[HSE06 (relaxed in HSE06)] one F atom replacing one O atom in amorphous In-Ga-Zn oxide (In:Ga:Zn atomic ratio 2:2:1), O site originally coordinated by four In atoms at 2.10, 2.11, 2.16 and 2.65 Å (remark: a learned potential made the glass; not checked against measurements; one site in one model; includes a lasting rearrangement of the glass): (-/+) charge transition level below the CBM = -0.28 eV
[r2SCAN+rVV10] TiN(100) (clean surface), reaction Mo(PhEt)2 → Mo(PhEt)* + PhEt* (Mo(PhEt)2 = bis(ethylbenzene)molybdenum) at a full inhibitor layer of butanethiol (bound by BuSH → C4H9S* + ½ H2; 5.6 per nm²), less one molecule per cell,, surface cell area 1.78 nm² (remark: not checked against measurements; a structure isn't fully relaxed; from a constrained structure, not a true saddle; the inhibitors move aside, over an unknown barrier; the reference layer relaxed to a lower form): ETS relative to the separated reactants = 7.75 eV, shift of the transition-state energy by the inhibitor, inhibited less uninhibited surface, each at its best site = 7.78 eV
[ωB97M-V/SMD//B3LYP-D4 with no outer waters] aqueous conversion of [CoCl4(OH)]²⁻ (trigonal bipyramidal, quintet) to [CoCl4(OH)(H2O)]²⁻ (octahedral, quintet), stoichiometry completed with H₂O(l) (remark: not checked against measurements): standard Gibbs energy change (ΔG°, 25 °C) = 21.6 kJ/mol
[HSE06 (partly with r2SCAN force constants) + T-matrix and Boltzmann transport] diamond-cubic Ge in Fd-3m, W on Ge's site, neutral, 2 unpaired electrons, 1e20 defects/cm³ (remark: the same calculation in r2SCAN missed its lab check; leaves out scattering by the defect's spin or reorientation; from a small supercell, whose images affect the defect strongly): mean phonon scattering rate at 0.5 THz due solely to defect-induced IFC changes = 0.037 ns⁻¹, mean phonon scattering rate at 1 THz due solely to defect-induced IFC changes = 0.69 ns⁻¹, mean phonon scattering rate at 1.5 THz due solely to defect-induced IFC changes = 5.3 ns⁻¹, mean phonon scattering rate at 2 THz due solely to defect-induced IFC changes = 64 ns⁻¹, mean phonon scattering rate at 3 THz due solely to defect-induced IFC changes = 52 ns⁻¹, mean phonon scattering rate at 4 THz due solely to defect-induced IFC changes = 12 ns⁻¹